First-principles data

amorphous In-Ga-Zn oxide (In:Ga:Zn = 4:2:3), In atom (bonded to 6 O at 2.10 to 2.29 Å), defect-free, quenched sample 1 | r2SCAN with semicore states (remark: such values missed their lab check, which had only other elements; a learned potential made the glass) | quadrupole coupling C_Q of ¹¹⁵In -116 MHz